First-principles data

L12 ScPd₃, at the r2SCAN equilibrium geometry | LAK + Boltzmann transport with a constant relaxation time (remark: the same calculation in r2SCAN missed its lab check on Hall coefficients for a constant mean free path) | ordinary weak-field Hall coefficient at 295 K (negative if electron-like): 1.21 ×10⁻¹⁰ m³/C
α-quartz SiO2(0001) with 9.7 geminal silanols per nm², ordered monolayer of the aminosilane C14H16F17NSi (O-H* + R-SiMe2(NMe2) → O-SiMe2R* + HNMe2, R = 1H,1H,2H,2H-perfluorodecyl), 2.44 molecules per nm², 2 per cell | rev-vdW-DF2 (remark: not checked against measurements) | reaction energy per molecule (from the uncoated surface and the gas, negative if favourable): -1.03 eV | reaction energy per area (from the uncoated surface and the gas, negative if favourable): -2.5 eV/nm²
freestanding (110)-oriented tetragonal HfO₂ (P42/nmc) thin film with a thickness of 6 cation layers, Miller indices referred to a 3.6 × 3.6 × 5.2 Å cell, 3 H₂O adsorbed per 26 Å² surface cell on each side | one-shot HSE06 on r2SCAN+rVV10 orbitals and geometries (remark: not checked against measurements; some molecules are loosely bound and turn easily; sensitive to the arrangement of H; the k-mesh can miss a band edge) | electron affinity (from the bulk band edge, mean of both faces): 0.43 eV
an O dangling bond (backed by two Hf) with added H near the interface of amorphous HfO2 on monolayer WS2, 1.2 Å into the amorphous HfO2 from interface 1 | r2SCAN+rVV10 (remark: one site in one model; a lower structure may be missing; not checked against measurements) | binding energy (positive if bound) relative to a free H atom (charge 0 before and after): 4.99 eV | binding energy (positive if bound) relative to a free H atom (Fermi level at the VBM of monolayer WS2): 4.77 eV | binding energy (positive if bound) relative to a free H atom (Fermi level at mid-gap of monolayer WS2): 3.92 eV | binding energy (positive if bound) relative to a free H atom (Fermi level at the CBM of monolayer WS2): 3.06 eV
elemental ruthenium (P6₃/mmc, no. 194), P replacing Ru at the 1/3⟨11-20⟩(0001) edge dislocation, 1/3⟨11-20⟩(0001) slip system, line direction ξ = ⟨1-100⟩, 1 defect per 9.3 Å of line length | DFT-PBEsol (remark: the same calculation in r2SCAN missed its lab check in other metals) | binding energy to the dislocation (positive if they attract): 2.02 eV
Si–O bond breaking by HF₂⁻(aq) in the Si(OH)₃-OB(OH)₂ cluster model of borosilicate glass, plus 3 explicit H2O, etchant conc. 1 M, proceeding associatively | ωB97M-V/C-PCM//B3LYP-D4 (remark: this method missed its lab check; the change with temperature is unreliable) | log10 of the Eyring rate per bond in s⁻¹ (80 °C, 1 mol/L of etchant): 5.9
transition state in the aqueous cleavage of the Ge-Si bond of Ge(SiH3)(OH)2-SiH3 (a cluster model of SiGe) by acid hydrolysis with H3O⁺, 3 further explicit waters, etchant at 1 mol/L, direct path with no adduct; at this point: Ge-O forms, Ge-Si breaks and 3 H transfers | B3LYP-D4/C-PCM | Ge-Si distance (bond to the leaving group): 3.419 Å | magnitude of the imaginary frequency: 105 cm-1 | Ge-O distance (forming bond): 1.819 Å | angle between the forming bond and the bond to the leaving group: 165 degrees
a-Al₂O₃ slab with 7.2 surface OH per nm², MoOCl4 adsorbed on a full inhibitor layer of (dimethylamino)trimethylsilane (bound by SiMe3(NMe2) + H* → SiC3H9* + C2H7N; 2.7 per nm²), less one molecule per cell,, surface cell area 1.11 nm², p = 10 Pa | transition-state theory on HSE06-D3(BJ)//r2SCAN+rVV10 (remark: not checked against measurements; one patch of a glass that a learned potential made; the slab has a lower form; with estimated vibrations) | log10 of the equilibrium fractional coverage by the intact molecule, ignoring reactions (400 °C): -6.0
amorphous indium gallium zinc oxide with an atomic ratio of In:Ga:Zn = 3:1:2, Ga atom (neighbours O at 1.94, 1.99, 1.99, 2.11 and 2.13 Å; H at 1.71 Å; nearest metal Ga at 2.87 Å; 1.71 Å from the defect) at an O vacancy holding two H (charge 0; as two H on metals; the missing O was bonded to 2 In and 1 Ga; nearest metals In at 1.8 Å, Ga at 2.1 Å, In at 2.4 Å, Ga at 3.1 Å and Zn at 3.4 Å) | DFT (r2SCAN) (remark: not checked against measurements; a learned potential made the glass; includes a lasting rearrangement of the glass; with the core hole its sign may differ) | initial-state Ga 1s binding-energy shift (relative to its element's mean in the defect-free film): 0.00 eV | initial-state Ga 1s binding-energy shift (relative to the same atom without the defect): 0.14 eV
a-Si₃N₄ with an areal density of 4.3 per nm² for NH₂ and 4.3 per nm² for NH, bis(cyclopentadienyl)dimethylhafnium adsorbed on a full inhibitor layer of acetylacetone (enol) (bound by Hacac + NH2* → C5H7O2* + NH3; 3.4 per nm²), less one molecule per cell,, surface cell area 1.16 nm², p = 10 Pa | transition-state theory on ωB97M-V//r2SCAN+rVV10 (remark: not checked against measurements; one patch of a glass that a learned potential made; the slab has a lower form; with estimated vibrations) | log10 of the equilibrium fractional coverage by the intact molecule, ignoring reactions (250 °C): -5.7
CH₂CH₂CH₂CH₂CH₂ ring adsorbed on Mo(321) | RPBE//rev-vdW-DF2 (remark: the same calculation in rev-vdW-DF2 missed its lab check) | adsorption energy (negative if bound): 0.19 eV | formation energy (against CH4(g) and H2(g)): 4.30 eV
low-density amorphous InGaZnO₄ (4.75 g/cm³), O atom (bonded to 1 In, 1 Ga and 1 Zn at 1.87 to 2.12 Å), undefected host, quenched structure no. 4 | LAK on r2SCAN geometries (remark: such values missed their lab check; a learned potential made the glass) | quadrupole coupling C_Q of ¹⁷O: 4.46 MHz
N-doped amorphous Ga-Zn-O (one N_O, Ga:Zn = 1:5), defect charge -1, nitride anion with one Ga–N bond of 1.86 Å and three Zn–N bonds of 1.91, 1.93 and 1.94 Å | DFT (r2SCAN) (remark: a learned potential made the glass) | highest harmonic wavenumber of the defect's atoms, with the host held: 687 cm-1 | Bader charge of that N: -1.55 e
clean m-ZrO₂(1̄11), C atom (in C3H9Si; bonded to 3 H and Si; one of 3 alike) of reacted SiHMe3 (split into C3H9Si (on O) and H (on Zr)), adsorbed at a surface density of 0.75 × 10¹⁴ per cm² | r2SCAN ΔSCF on r2SCAN+rVV10 geometries (remark: its lab check passed, but had no case like this; other products may be lower) | core-level C 1s binding energy (from the vacuum level of the adsorbate-free surface, calibrated to one measured line): 289.23 eV
the reaction Rh(CH2CHCHCH2)* + O* → Rh(CH2CHCCH2)* + OH* on Rh(211) | harmonic transition-state theory on rev-vdW-DF2 (remark: this method missed its lab check on barriers) | log10 of the forward rate constant in s⁻¹ (200 °C, per site at unit coverages): -2.9 | log10 of the forward rate constant in s⁻¹ (300 °C, per site at unit coverages): -0.2 | log10 of the forward rate constant in s⁻¹ (400 °C, per site at unit coverages): 1.8 | log10 of the backward rate constant in s⁻¹ (300 °C, per site at unit coverages): 0.0
Zr-alloyed SrTiO₃ perovskite with 3 Zr on the Ti sublattice per 8 formula units, one quasi-random realization, no residual stress | r2SCAN+rVV10 (remark: not checked against measurements) | energy relative to 0.625 perovskite SrTiO3 + 0.375 perovskite SrZrO3: 79.3 meV per formula unit
Pca21-phase ZrO₂ with yttrium on 6.25% of its cation sites, 1.56% of its O sites vacant to compensate and a further 3.12% vacant without compensation, no applied stress, one quasirandom Zr₃₀Y₂O₆₁ supercell, lowest-energy route found for polarity inversion of 32 f.u., path unconstrained | r2SCAN+rVV10 (remark: the saddle is unconfirmed) | volume per cation site (at the transition state): 34.11 Å³ | calculated band gap (at the transition state): 1.1 eV
bare Co(0001) slab, reaction Ru(EtCp)2 → Ru(EtCp)* + EtCp* (Ru(EtCp)2 = bis(ethylcyclopentadienyl)ruthenium) at a full inhibitor layer of butanal (bound by butanal → C4H7O* + ½ H2; 6.1 per nm²), less one molecule per cell,, surface cell area 1.47 nm², p = 10 Pa | transition-state theory on optB88-vdW//r2SCAN+rVV10 (remark: not checked against measurements; from a constrained structure, not a true saddle; the inhibitors move aside, over an unknown barrier; the reference layer relaxed to a lower form; with estimated vibrations) | log10 of the rate constant of the reaction from the adsorbed state in s⁻¹ (250 °C): -56.4
annealed H adlayer on MnP-type NiSi(010), randomly deposited, areal density 7.0 atoms/nm², sample-averaged (N = 2), 114 Å² surface area per cell | LAK + Boltzmann transport (remark: the same calculation in r2SCAN missed its lab check on pure metals) | diffuseness 1 - p of electron scattering (share of drift momentum lost, 0 if specular): 0.866 | added resistivity times thickness per surface of a thick film (averaged over current directions): 18.83 μΩ cm nm | added resistivity times thickness per surface of a thick film (current along [100]): 14.32 μΩ cm nm | added resistivity times thickness per surface of a thick film (current along [001]): 23.35 μΩ cm nm
CO adsorbed on amorphous Si2N2O with 1.7 NH2, 3.4 OH and 3.4 NH per nm², coverage 0.85 per nm², intact | HSE06-D3//r2SCAN+rVV10 (remark: not checked against measurements; one small patch, and a learned potential made the glass; the surface is metastable, as it has a lower form; at best metastable, as a reacted form is lower in r2SCAN+rVV10) | adsorption energy (negative if bound): -0.24 eV
zinc-blende GeSi (F4̄3m, no. 216), N atom occupying a Ge lattice site, ordered host, q = 0, spin moment 1 μB per defect, N relaxes away from the lattice site, n_def = 1 × 10²⁰ cm⁻³ | r2SCAN + T-matrix and Boltzmann transport (remark: this method missed its lab check; leaves out scattering by the defect's spin or reorientation; the real, disordered material conducts heat much less well) | mean phonon-defect scattering rate from the mass change alone (0.5 THz): 0.0062 ns⁻¹ | mean phonon-defect scattering rate from the mass change alone (1 THz): 0.098 ns⁻¹ | mean phonon-defect scattering rate from the mass change alone (1.5 THz): 0.50 ns⁻¹ | mean phonon-defect scattering rate from the mass change alone (2 THz): 1.7 ns⁻¹ | mean phonon-defect scattering rate from the mass change alone (3 THz): 14 ns⁻¹ | mean phonon-defect scattering rate from the mass change alone (4 THz): 55 ns⁻¹
splitting of chemisorbed SiCl₂I₂ into adsorbed SiClI₂ and a chlorine adatom on Si-terminated NbSi₂(101̄2) | optB88-vdW//rev-vdW-DF2 (remark: not checked against measurements) | reaction energy (each species adsorbed separately): -1.35 eV
AlN(0001) with 3/4 ML NH₂ and 1/4 ML NH₃ on the top-layer Al atoms, reaction N-H* + MoO2(acac)2 → N-MoO(OH)(acac)2* (MoO2(acac)2 = bis(acetylacetonato)dioxomolybdenum), surface cell area 1.00 nm², p = 10 Pa | transition-state theory on ωB97M-V//r2SCAN+rVV10 (remark: r2SCAN+rVV10 missed its lab check on sticking probabilities; a higher saddle may lie on the way; crowded by its periodic images; other bonds change too; the polar slab has an unscreened field; the product can fall back, so it assumes a further step that takes 1 s; with estimated vibrations) | log10 of the net rate per site in s⁻¹, ignoring competing reactions (150 °C): -9.8 | log10 of the net rate per site in s⁻¹, ignoring competing reactions (250 °C): -11.0 | log10 of the net rate per site in s⁻¹, ignoring competing reactions (350 °C): -12.0 | log10 of the net rate per site in s⁻¹, ignoring competing reactions (450 °C): -12.7
Si–N bond cleavage by HF together with H₃O⁺ in the silicon nitride cluster model Si(NH₂)F₂-NH₂ in aqueous solution, associative reaction path, 1 M etchant as a preformed complex, 3 added explicit waters | ωB97M-V/SMD//B3LYP-D4 (remark: this method missed its lab check; ωB97M-V's Si-N barriers are far below those from measured etch rates) | gas-phase electronic part of the Gibbs energy barrier at 25 °C: 104.2 kJ/mol | continuum solvation part of the Gibbs energy barrier at 25 °C: -24.0 kJ/mol | zero-point part of the Gibbs energy barrier at 25 °C: -5.5 kJ/mol | thermal enthalpy part of the Gibbs energy barrier at 25 °C: -1.7 kJ/mol | entropic (-TΔS) part of the Gibbs energy barrier at 25 °C: 3.1 kJ/mol